Task: estimate the SCAN result for L12 AgAu₃ (remark: doubtful: it includes the strain energy of another functional's geometry).
Answer: alloy formation energy referenced to the Fm-3m phases of gold and silver -67.98 meV/atom